| Crystal | Space group | System | Functional | Result |
|---|---|---|---|---|
| LaScHf2O7 | C2 | +1.6% uniaxial deformation along [010] | GGA-PBEsol | hole mass (harmonic mean over directions) 1.496 m_e; energy relative to the unstrained cell 0.099 meV/atom; uniaxial stress, positive in tension 0.360 GPa |
| AlBN2 | P3m1 | (0001)-plane biaxial strain: +3%, cell clamped out of plane | GLLB-SC | hole mass (harmonic mean over directions) 0.809 m_e |